Formula; Symmetry; System; Method; Result
monoclinic CaRb2Se4Zn2 (010) surface; #12; thickness t = 4.1 Å; BEEF-vdW; E_vac − E_CBM 2.6 eV
monoclinic As3B2In2P (010) surface; #8; thickness t = 7.5 Å; DFT (PBEsol); γ_surf 0.3 J/m^2
tetragonal Ge2Si5; #119; -; HSE06 hybrid DFT; "computed largest energy gap near the Fermi level 0.978 eV; computed E_LUMO − E_HOMO 0.978 eV"
hexagonal Ga3Rh2RuSc3 (10-10) surface; #189; thickness t = 12.6 Å; r2SCAN meta-GGA; electron work function 3.9 eV
cubic cerium antimonide; #225; Pb_Sb defect, 1 of 16 replaced; DFT (PBEsol); substitution energy E_sub 1.4 eV
rhombohedral Al2Au3 (0001) surface; #166; thickness t = 10.3 Å; DFT-LDA; density of states N(E) averaged over approximately EF ± 0.2 eV 0.307 states/eV per atom
tetragonal iron disilicide; #123; -; r2SCAN+SOC; density of states N(E) averaged over approximately EF ± 0.4 eV 0.386 states/eV per atom
HfMoSi; Pnma; neutral Si vacancy, 24-atom cell, from the pure elements; r2SCAN meta-GGA; E_f 4.0 eV
chalcopyrite zinc silicon nitride; -; -; r2SCAN meta-GGA; "unit-cell edge length a 4.441 angstrom; unit-cell edge length c 8.299 angstrom"
hexagonal AlCCrTa (10-10) surface; #186; thickness t = 5.1 Å; DFT (PBEsol); "density of states N(E) averaged over approximately EF ± 0.2 eV 0.777 states/eV per atom; maximum spin magnetic moment on a single atom 1.323 μB"
rhombohedral Cr4V3; #148; Ti_Cr defect (next to 8 Cr), 1 of 16 replaced; r2SCAN meta-GGA; "unit-cell edge length a 10.85 angstrom; unit-cell edge length c 5.022 angstrom; average nearest-neighbor distance at the 8-coordinate dopant site 2.557 angstrom; ΔV/V (per-atom volumes) 1.444 %"
tetragonal CS3Sc4 (100) surface; #139; thickness t = 5.0 Å; HSE06 hybrid DFT; electron work function 2.8 eV